DFT results

Crystal & Space group & System & Functional & Remark & log10 of the vacancy-to-host-atom ratio at which half of the iodine is trapped at 100 °C & log10 of the vacancy-to-host-atom ratio at which half of the iodine is trapped at 400 °C & log10 of the vacancy-to-host-atom ratio at which half of the iodine is trapped at 800 °C \\
\hline
cubic RuSi (ruthenium monosilicide) & Pm-3m, No. 221 & I bound to the Si vacancy & r2SCAN & not checked against measurements; the small cell strains the interstitial, raising its energy & -82.8 & -45.4 & -28.0 \\